DFT results

Calculations on Mg3Zn3S2Te2Se2 (space group Cm) with GGA-PBEsol yield an incompressibility of 52 GPa.
Calculations on trigonal Mg3CoMn6O16 (space group P3m1, #156) with HSE06 hybrid DFT (remark: not the ground state) yield a largest local spin magnetic moment μ_spin of 2.743 Bohr magnetons.